## dissociation of adsorbed AlH(CH₃)₂Cl into AlH(CH₃)₂* and Cl* on Al-terminated θ-CuAl₂(001)
harmonic transition-state theory on rev-vdW-DF2 results
remark: this method missed its lab check on barriers
common logarithm of the rate constant of the back reaction in s⁻¹ per site, at 300 °C and unit coverages: 11.0

## NiAl (space group Pm-3m), Ti migration by the vacancy mechanism, on Al's site, paired with a vacancy of Al, rich limits set by the pure elements or spontaneous vacancies, ignoring other compounds
r²SCAN results
remark: this method missed its lab check; an upper bound; diffusion in real samples may be far faster
activation energy of diffusion with equilibrium vacancies, Ni-rich: 2.90 eV
activation energy of diffusion with equilibrium vacancies, Al-rich: 3.96 eV